Calculated properties

| Formula | Symmetry | Functional | Superconducting temperature by anisotropic Eliashberg theory [K] |
|---|---|---|---|
| Rh6ZrSi4 | P-6m2, hexagonal | anisotropic Eliashberg theory in PBEsol | 0.0 |
| Pt3ThB | P4mm, tetragonal | anisotropic Eliashberg theory in PBEsol | 0.5 |
| niobium monosulfide (NbS) | P-6m2, hexagonal | anisotropic Eliashberg theory in PBEsol | 16.3 |
| Ru2LuGe2 | I4/mmm, tetragonal | anisotropic Eliashberg theory in PBEsol | 0.2 |